DFT results

formula & space group & system & functional & first inflection of the Al K edge with a whole hole [eV] & first peak of the Al K edge with a whole hole [eV] & cross-section at the first peak of the Al K edge with a whole hole [Mb] & tallest peak of the Al K edge with a whole hole [eV] \\
\hline
MgAl2O4 (magnesium aluminum oxide) & Pmma, No. 51 & element: Al, hole: whole & r2SCAN, with a whole hole & 1564.8 & 1566.2 & 0.236 & 1570.4 \\